- heavily doped ZnSe (F-43m) with 3.12% substitution of Zn by Al ([Al] = 6.9×10²⁰ cm⁻³), without spin-orbit coupling, periodic arrangement of neutral dopant atoms, undoped bulk r2SCAN cell dimensions: r2SCAN (remark: not checked against measurements) free-electron count per dopant 1
- rutile-phase GeO2 (space group P42/mnm) with 2.08% of the O atoms replaced by Cl (1.5×10²¹ cm⁻³), without spin-orbit coupling, periodic arrangement of neutral dopant atoms, undoped bulk r2SCAN cell dimensions: LAK on r2SCAN geometries (remark: not checked against measurements) free-electron count per dopant 1
- 2H-MoSe2 (P63/mmc) substitutionally doped with rhenium to 6.7×10²⁰ cm⁻³ (4.17% of the molybdenum sites), bulk layered compound, periodic impurities in the neutral charge state, lattice vectors from r2SCAN+rVV10 before doping, SOC off: r2SCAN on r2SCAN+rVV10 geometries (remark: not checked against measurements) free-electron count per dopant 1
- InGaZnO4 (R3m) with As on 11.1% of the Zn sites (1.4×10²¹ cm⁻³), crystal with Ga and Zn in separate layers, periodic array of neutral dopants, at the undoped r2SCAN lattice, site symmetry 1, no spin-orbit coupling: LAK on r2SCAN geometries (remark: not checked against measurements; another form is close in energy, and other methods may prefer it; one dopant per cell can't show mixed charge states) free-electron count per dopant 1
- heavily doped GaP (F-43m) with 1.56% substitution of P by Te ([Te] = 3.9×10²⁰ cm⁻³), without spin-orbit coupling, periodic arrangement of neutral dopant atoms, undoped bulk r2SCAN cell dimensions: LAK on r2SCAN geometries (remark: not checked against measurements) free-electron count per dopant 1
- heavily doped AlAs (F-43m) with 3.12% substitution of As by Te ([Te] = 6.8×10²⁰ cm⁻³), without spin-orbit coupling, periodic arrangement of neutral dopant atoms, undoped bulk r2SCAN cell dimensions: LAK on r2SCAN geometries (remark: not checked against measurements) free-electron count per dopant 1
- InAlP2 (P-4m2) with Sn on 12.5% of the In sites (1.4×10²¹ cm⁻³), ordered alloy, periodic array of neutral dopants, at the undoped r2SCAN lattice, no spin-orbit coupling: r2SCAN (remark: not checked against measurements; one dopant per cell can't show mixed charge states) free-electron count per dopant 1
- heavily doped AlAs (F-43m) with 1.56% substitution of As by S ([S] = 3.4×10²⁰ cm⁻³), without spin-orbit coupling, periodic arrangement of neutral dopant atoms, undoped bulk r2SCAN cell dimensions: r2SCAN (remark: not checked against measurements) free-electron count per dopant 1